{"compound": "NH3 adsorbed on fluorinated rutile SnO2(110), with 4.7 terminal F and 4.7 bridging F per nm²", "system": "coverage 0.78 per nm², intact", "method": "r²SCAN+rVV10", "shortest bond from adsorbate N to surface Sn [Å]": 2.26, "shortest hydrogen bond (N-H···F, from the adsorbate's H to the acceptor) [Å]": 2.01, "largest change in N-H bond length on adsorption [Å]": 0.007}